DFT results

B2InO6Sr [R-3, #148] was studied in r2SCAN-L, where its volume equals 13 Å³/atom.
Within GGA-PBEsol, SnTe2 [Pnnm, #58] is found to have a volume of 33 Å³/atom.
CsNa2PSe4 [I-42m, #121] was studied in r2SCAN meta-GGA, where its volume equals 31 Å³/atom.
Within MACE-MPA-0 (machine-learned potential), GaNiS8W4 [F-43m, #216] is found to have a volume of 17 Å³/atom.
Within SevenNet-0 (machine-learned potential), BC2V6 [R-3] is found to have a volume of 11 Å³/atom.
Within GGA-PBEsol, Co4PdSi5 [P4/m, #83] is found to have a volume of 11 Å³/atom.
Within r2SCAN meta-GGA, Co3CrS4 [P-43m, #215] ((001) plane strained biaxially by +1%) is found to have a volume of 17 Å³/atom.
Within r2SCAN+rVV10, ClN [P-1, #2] is found to have a volume of 22 Å³/atom.
Within r2SCAN meta-GGA, In2ZnZr3 [P4/mmm, #123] is found to have a volume of 21 Å³/atom.
GaMoPt [Cmmm, #65] was studied in r2SCAN meta-GGA, where its volume equals 15 Å³/atom.
I5Ta [P-1, #2] (P = 6 GPa) was studied in rev-vdW-DF2, where its volume equals 31 Å³/atom.
As2BaCdCs2 [P-4m2, #115] was studied in HSE06 hybrid DFT, where its volume equals 38 Å³/atom.
NdPt2Zn3 [P6/mmm, #191] was studied in GGA-PBEsol, where its volume equals 17 Å³/atom.
Nb3Si2 [P4/mbm, #127] was studied in r2SCAN meta-GGA, where its volume equals 16 Å³/atom.
Within rVV10, C4H10Br2AuN10 [P-1] is found to have a volume of 12 Å³/atom.
Within GGA-PBEsol, Co4CuIn [F-43m, #216] (magnetic configuration: parallel) is found to have a volume of 12 Å³/atom.